We ran HISS on the (101) tetragonal Ti₂Ge surface (I4/mcm, no. 140) (15.6 Å slab) and found that its calculated energy band gap is 0.00 eV.

When the (100) tetragonal NbSr₂O₄ surface (I4/mmm, no. 139) (10.0 Å slab) is calculated with PBEsol, the E_surf is 1.04 J m-2.

We ran r2SCAN on the (101̄0) trigonal Ga₆Ni₂Co surface (P3̄m1, no. 164) (13.8 Å slab) and found that its E_surf is 1.52 J m-2.

When monoclinic Bi₅Pb₂Ba₄ (P2/m, no. 10) is calculated with PET-OMat-S (machine-learned potential), the shear modulus (VRH average) is 11.52 GPa, the VRH-averaged elastic modulus E is 30.45 GPa, the ω_max(Γ) of the simulation cell is 104.8 cm⁻¹, the Hill-averaged Poisson ratio is 0.321, the polycrystalline longitudinal sound velocity is 2.404 km/s and the aggregate shear-wave velocity VS is 1.233 km/s.

When tetragonal SnGaPd₂Sr (P4/nmm, no. 129) is calculated with PBEsol, the a is 4.623 Å and the lattice constant c is 9.943 Å.

When the (110) tetragonal Mn₅VNb₄ surface (P4/mmm, no. 123) (6.3 Å slab) is calculated with PET-OMat-S (machine-learned potential), the E_surf is 2.39 J m-2.

When vanadium replacing platinum (next to 3 Pt and 3 Te) in mitrofanovite Pt₃Te₄ (R3̄m, no. 166) (1-in-12 replacement) is calculated with r2SCAN, the ΔE_sub is 0.49 eV.

When tetragonal Al₂AgNaSe₄ (I4̄, no. 82) is calculated with B1WC, the V/N is 24.9 Å³ per atom.

When nickel replacing aluminum (next to 3 P and 1 Sb) in trigonal ordered Ga₀.₇₅Al₀.₂₅P₀.₇₅Sb₀.₂₅ (P3m1, no. 156) (1-in-6 replacement) is calculated with r2SCAN+rVV10, the ΔE_sub is 1.61 eV.

We ran vdW-DF3-opt2 on monoclinic CuYSe₂ (P2/m, no. 10) and found that its V/N is 22.6 Å³ per atom.

We ran r2SCAN on the (010) monoclinic NbTaN surface (P2₁/m, no. 11) (4.6 Å slab) and found that its calculated energy band gap is 0.00 eV.

When monoclinic TiYSi₂O₇ (C2, no. 5) is calculated with PBEsol+U, the maximum local spin moment is 0.913 Bohr magnetons.

We ran r2SCAN on tungsten replacing chromium in L12 Pd₃Cr (Pm3̄m, no. 221) (1-in-8 replacement) (remark: doubtful: it includes the strain energy of another functional's geometry) and found that its ΔE_sub is 0.32 eV.

When Pt5Cu (C2/m) is calculated with PBEsol, the V/N is 14.5 Å³ per atom.

When the (001) monoclinic Ag₂Pd₅ surface (C2/c, no. 15) (7.1 Å slab) is calculated with r2SCAN, the calculated energy band gap is 0.00 eV.

When rhombohedral ZrHf₅S₃ (R3, no. 146) is calculated with AM05 (remark: doubtful: it includes the strain energy of another functional's geometry), the formation enthalpy is -1.04 eV per atom.